Calculated properties

crystal; space group; theory; remark; ΔEf [eV atom⁻¹]
monoclinic PtS₈Sn₂V; P2; PBE+D3(BJ); doubtful: the cell's symmetry or starting geometry may have kept it from a lower structure; -0.55